| Compound | Symmetry | Theory | Result |
|---|---|---|---|
| Fe3ZnO4 | P4_2/mmc, No. 131 | r2SCAN+U | maximum altermagnetic spin splitting 1.66 eV; mean altermagnetic spin-splitting energy ⟨ΔE⟩ 0.514 eV; energy of the lowest non-altermagnetic order relative to the lowest altermagnetic order 0.3 meV per magnetic atom |
| Cu2Ag5Li5Se6 | C2, No. 5 | DFT (r2SCAN) | E_form -0.64 eV per atom |